Simulation summary

formula & space group & case & functional & remark & result \\
\hline
zinc-blende SiC & - & F$_{i}$ center, 1×10²⁰ cm⁻³ of defects in the +1 charge state, neglecting phonon-carrier scattering & HSE06 (partly with r2SCAN force constants) + T-matrix and Boltzmann transport & the same calculation in r2SCAN missed its lab check on dopants that give free carriers; the defect's scattering is probably a little low; may not be converged in the phonon mesh; from a small supercell, whose images affect the defect strongly; rough, as an atom is too loosely held to be harmonic & lattice thermal conductivity at 300 K (free paths limited by boundaries to 20 nm) 33.9 W/(m K); lattice thermal conductivity at 300 K (free paths limited by boundaries to 100 nm) 84.7 W/(m K); lattice thermal conductivity at 300 K (free paths limited by boundaries to 1000 nm) 164 W/(m K) \\
wurtzite BeO & - & F$_{i}$ center, defect charge -1, conc. 1E20 cm-3, w/o free-carrier scattering, directional avg. & HSE06 (partly with r2SCAN force constants) + T-matrix and Boltzmann transport & the same calculation in r2SCAN missed its lab check on dopants that give free carriers; the defect's scattering is probably a little low & lattice thermal conductivity at 300 K (with only the defect's force-constant change, as if it had no mass) 155 W/(m K) \\
zinc-blende BP & F-43m & Cr on B's site, charge +1, 2 unpaired electrons, no free-carrier scattering, 1e20 defects/cm³ & r2SCAN + T-matrix and Boltzmann transport & this method missed its lab check on dopants that give free carriers; leaves out scattering by the defect's spin or reorientation & lattice thermal conductivity at 300 K (with only the defect's mass change) 215 W/(m K); lattice thermal conductivity at 300 K (with only the defect's force-constant change) 184 W/(m K) \\
ZnO & - & As$_{Zn}$ center, defect charge +1, conc. 1E20 cm-3, w/o free-carrier scattering, directional avg. & HSE06 (partly with r2SCAN force constants) + T-matrix and Boltzmann transport & the same calculation in r2SCAN missed its lab check on dopants that give free carriers & lattice thermal conductivity at 300 K (with only the defect's mass change) 53.8 W/(m K) \\
AlN & - & C$_{Al}$ center, charge state -1, off-center C, free-carrier scattering neglected, defect concentration 1×10²⁰ cm⁻³, directionally averaged & HSE06 (partly with r2SCAN force constants) + T-matrix and Boltzmann transport & the same calculation in r2SCAN missed its lab check on dopants that give free carriers; the defect's scattering is probably a little low & lattice thermal conductivity at 300 K (free paths limited by boundaries to 20 nm) 27.2 W/(m K); lattice thermal conductivity at 300 K (free paths limited by boundaries to 100 nm) 56.0 W/(m K); lattice thermal conductivity at 300 K (free paths limited by boundaries to 1000 nm) 104 W/(m K) \\
AlAs & - & Fe$_{Al}$ center, charge state 0, 5 unpaired spins, defect concentration 1e20 cm⁻³ & PBEsol (partly with r2SCAN force constants) + T-matrix and Boltzmann transport & the same calculation in r2SCAN missed its lab check; leaves out scattering by the defect's spin or reorientation & lattice thermal conductivity at 300 K (with only the defect's mass change) 59.0 W/(m K); lattice thermal conductivity at 300 K (with only the defect's force-constant change) 49.5 W/(m K) \\
β-Si3N4 & P63/m & Ca on Si's site, charge -2, no free-carrier scattering, 1e20 defects/cm³, averaged over directions & PBEsol (partly with r2SCAN force constants) + T-matrix and Boltzmann transport & the same calculation in r2SCAN missed its lab check on dopants that give free carriers; the defect's scattering is probably a little low; this method makes the pure crystal's conductivity far too high & lattice thermal conductivity at 300 K (with only the defect's force-constant change) 51.0 W/(m K) \\
cubic diamond (C) & - & Co$_{i}$ center, -1 charge state, excluding phonon scattering by free carriers & HSE06 (partly with r2SCAN force constants) + T-matrix and Boltzmann transport & the same calculation in r2SCAN missed its lab check on dopants that give free carriers; rough, as it's largely extrapolated to long waves; from a small supercell, whose images affect the defect strongly & lattice thermal conductivity at 300 K (1e21 defects/cm³) 127 W/(m K) \\